{"compound": "reaction Ru(C6H6)(chd)* + O* → Ru(cyclo[CH2CHCHCHCHCH])(C6H6)* + OH* on Ru(10-15)", "system": "chd: 1,3-cyclohexadiene", "method": "RPBE//rev-vdW-DF2", "activation barrier from the separately adsorbed reactants [eV]": 1.65}
{"compound": "Langmuir–Hinshelwood step cyclo[CCH(O)CHCHCHCH](a) + O(a) → cyclo[CCH(O)CCHCHCH](a) + OH(a) over Mo(111)", "method": "r2SCAN+rVV10//rev-vdW-DF2", "remark": "the same calculation in rev-vdW-DF2 missed its lab check", "activation barrier from the separately adsorbed reactants [eV]": 1.66}
{"compound": "the reaction Ir(acac)2* + H* → Ir(acac)* + Hacac* on Ir(111)", "system": "Hacac: acetylacetone (enol), acac: acetylacetonate", "method": "rev-vdW-DF2", "remark": "this method missed its lab check; the saddle is only one stage's, and another may be higher; the barrier may be too low, as DFT didn't follow the whole path; DFT didn't follow the whole path", "activation barrier from the separately adsorbed reactants [eV]": 0.94}
{"compound": "reaction CH₃OH* + Cl* → CH₃O* + HCl* on the Rh(211) surface", "method": "optB88-vdW//rev-vdW-DF2", "remark": "the same calculation in rev-vdW-DF2 missed its lab check; freeing the products takes more than this barrier; only an estimate, as no saddle converged; a reactant or product has no intact minimum", "activation barrier from the separately adsorbed reactants [eV]": 1.29}
{"compound": "WO₂Cl₂(a) + SiH₃(a) → WO₂Cl(a) + SiH₃Cl(a) on a W(110) surface", "method": "rev-vdW-DF2", "remark": "this method missed its lab check; a pose with a barely broken bond is lower", "activation barrier from the separately adsorbed reactants [eV]": 1.12}